| Compound | System | Method | Remark | ε(0/-1) above the valence band of orthorhombic-phase Hf0.5Zr0.5O2 [eV] |
|---|---|---|---|---|
| O vacancy with added H near the interface of orthorhombic Hf0.5Zr0.5O2(100) on amorphous SiO2 | 0.7 Å into the orthorhombic Hf0.5Zr0.5O2 from interface 1 | HISS | one site in one model; one charge is only metastable; the same calculation in HSE06 missed its lab check | 6.64 |